Computed values

| formula | system | functional | remark | log10 surface reaction rate constant (s⁻¹, from the adsorbed state, 300 °C) | log10 surface reaction rate constant (s⁻¹, from the adsorbed state, 400 °C) |
|---|---|---|---|---|---|
| α-cristobalite SiO2(101) with a single-silanol density of 4.9 nm⁻² | reaction O-SiHCl2* + H2O2 → O-SiHCl(OOH)* + HCl (co-reactant's ligand exchange; following O-H* + SiHCl3 → O-SiHCl2* + HCl; the grafted Si is bonded to one O of the surface), periodic cell with a 1.63 nm² cross section | transition-state theory on HSE06-D3(BJ)//r2SCAN+rVV10 with a CCSD(T) cluster correction | r2SCAN+rVV10 missed its lab check on barriers; a higher saddle may lie on the way | 4.8 | 5.7 |